{"formula": "SnSi5C6", "sg": "R3, rhombohedral", "case": "uniaxial strain ∥ [0001]: -2%", "xc": "PBEsol", "m_h* (harmonic average over directions) [m0]": 0.803, "elastic strain energy [meV per atom]": 6.813, "uniaxial stress (+ tensile, − compressive) [GPa]": -9.747}
{"formula": "InGa7Se5S3", "sg": "P3m1", "case": "at 3 GPa", "xc": "GLLB-SC", "m_h* (harmonic average over directions) [m0]": 0.334}
{"formula": "BaPbPCl", "sg": "R3m, rhombohedral", "xc": "PBEsol", "m_h* (harmonic average over directions) [m0]": 1.060, "modulus of rigidity (Hill average) [GPa]": 13.34, "Hill-averaged Young's modulus [GPa]": 33.80, "elastic constant C11 [GPa]": 56.88, "elastic constant C12 [GPa]": 17.16}
{"formula": "C18H16N4O2", "sg": "P-1, triclinic", "case": "under an applied pressure of 6 GPa", "xc": "LMBJ", "remark": "doubtful", "m_h* (harmonic average over directions) [m0]": 3.057}
{"formula": "NaLiZnTe2", "sg": "P3m1, trigonal", "case": "under biaxial strain of -1.5% in the (0001) plane", "xc": "mTASK", "m_h* (harmonic average over directions) [m0]": 0.562}
{"formula": "InSbSSe2", "sg": "P3m1", "xc": "rev-vdW-DF2", "m_h* (harmonic average over directions) [m0]": 0.441, "modulus of rigidity (Hill average) [GPa]": 15.28, "Hill-averaged Young's modulus [GPa]": 40.10, "elastic constant C11 [GPa]": 79.41, "elastic constant C12 [GPa]": 34.49}
{"formula": "CsKNaYCl6", "sg": "F-43m, cubic", "xc": "PBEsol", "remark": "doubtful", "m_h* (harmonic average over directions) [m0]": 1.735}
{"formula": "Ca4Mg2As2BiSb", "sg": "Cm, monoclinic", "xc": "r2SCAN", "m_h* (harmonic average over directions) [m0]": 0.473}
{"formula": "W4S6TeSe", "sg": "P1, triclinic", "xc": "GLLB-SC", "m_h* (harmonic average over directions) [m0]": 0.827}
{"formula": "PbMg2S3", "sg": "P3m1, trigonal", "xc": "GLLB-SC", "remark": "doubtful", "m_h* (harmonic average over directions) [m0]": 1.333}
{"formula": "zincblende AlN", "case": "under an applied pressure of 9 GPa", "xc": "SCAN+rVV10", "remark": "doubtful", "m_h* (harmonic average over directions) [m0]": 0.705}
{"formula": "cubic Ba2BiTaO6", "sg": "Fm-3m, cubic", "case": "under an applied pressure of 5 GPa", "xc": "r2SCAN", "m_h* (harmonic average over directions) [m0]": 0.350}
{"formula": "C4H16Cl6N2Pt", "sg": "Immm, orthorhombic", "case": "under an applied pressure of 4 GPa", "xc": "rVV10", "remark": "doubtful", "m_h* (harmonic average over directions) [m0]": 3.699}
{"formula": "HfSn2SSe5", "sg": "P3m1", "xc": "SCAN", "m_h* (harmonic average over directions) [m0]": 0.537}
{"formula": "C2N4O4Se3", "sg": "C2/c, monoclinic", "xc": "r2SCAN", "m_h* (harmonic average over directions) [m0]": 3.602}
{"formula": "La4InGa3O12", "sg": "P-1, triclinic", "xc": "r2SCAN", "remark": "doubtful", "m_h* (harmonic average over directions) [m0]": 2.327}
{"formula": "Cd2HgZnS4", "sg": "Pm, monoclinic", "case": "under biaxial strain of -3% in the (001) plane", "xc": "GLLB-SC", "m_h* (harmonic average over directions) [m0]": 0.405}
{"formula": "hexachlorobenzene (C6Cl6)", "xc": "rVV10", "m_h* (harmonic average over directions) [m0]": 3.054}
{"formula": "C2H8N2", "sg": "P2_1/c, monoclinic", "case": "under an applied pressure of 2 GPa", "xc": "rVV10", "remark": "doubtful", "m_h* (harmonic average over directions) [m0]": 1.057}
{"formula": "Al2TeS4", "sg": "C2/m, monoclinic", "xc": "r2SCAN+D3(BJ)", "m_h* (harmonic average over directions) [m0]": 0.922}
{"formula": "SiC", "sg": "P3m1, trigonal", "case": "strained +2.25% in shear between [11-20] and [0001]", "xc": "LDA", "m_h* (harmonic average over directions) [m0]": 0.621, "median optical transition energy E_med [eV]": 7.307, "elastic strain energy [meV per atom]": 2.613, "shearing stress (τ) [GPa]": 3.660, "measured": "unstrained SiC (phase not stated): hole mass 1 m_e (mean value)"}
{"formula": "LiVRhTl", "sg": "F-43m, cubic", "xc": "sX-LDA", "remark": "doubtful", "m_h* (harmonic average over directions) [m0]": 0.491}
{"formula": "Cs2NaTa3O9", "sg": "P-3m1", "xc": "r2SCAN", "remark": "doubtful", "m_h* (harmonic average over directions) [m0]": 0.856}
{"formula": "AgAlIBr3", "sg": "P1, triclinic", "xc": "r2SCAN", "remark": "doubtful", "m_h* (harmonic average over directions) [m0]": 1.582}